| formula | space group | theory | result |
|---|---|---|---|
| KAgZrTe3 | P21/m | strained cells' levels (r2SCAN, without spin-orbit coupling) | electron deformation potential 1.5 eV |
| cubic ordered Ga0.875Al0.125P | No. 216 | HSE06 hybrid DFT | calculated band-gap energy 2.26 eV |